Calculated properties

Q: What does r2SCAN meta-GGA give for NaZnPbSb [F-43m, No. 216]?
A: The volume is 27.1 A^3/atom.

Task: estimate the HSE06 hybrid DFT result for Y4BiS3 [I4/mmm, No. 139].
Answer: density of states within about 0.2 eV of the Fermi energy 0.361 states/eV per atom, polycrystalline shear modulus in the Voigt-Reuss-Hill approximation 42.76 GPa, Hill Young's modulus E_H 109.5 GPa, second-order elastic constant C11 194.4 GPa, second-order elastic constant C12 26.13 GPa and second-order elastic constant C13 23.14 GPa

Task: estimate the TM result for W2Mo [Cmcm, No. 63].
Answer: density of states within about 0.2 eV of the Fermi energy 0.483 states/eV per atom

Q: What does r²SCAN+D3(BJ) give for C3H5AuClN [P21/m, No. 11]?
A: The volume is 12.0 A^3/atom.

Task: estimate the SevenNet-l3i5 (machine-learned potential) result for ScGaSi2 [P-3m1, No. 164].
Answer: volume 18.4 A^3/atom

Q: What does HSE06 hybrid DFT give for Ti4HfSiN2 [P-6m2]?
A: The volume is 13.4 A^3/atom.

Task: estimate the vdW-DF3-opt1 result for Ru5NiAl6 [Cmmm, No. 65].
Answer: density of states within about 0.4 eV of the Fermi energy 0.609 states/eV per atom

Task: estimate the r2SCAN meta-GGA result for ordered W0.5Mo0.5 [Cmm2, No. 35] (+3% (001) biaxial strain).
Answer: a 3.256 angstrom, unit cell dimension b 4.615 angstrom, c lattice constant 17.44 angstrom, density 14.18 g/cc, ⟨d_NN⟩ 2.719 angstrom and smallest first-neighbour distance of tungsten 2.716 angstrom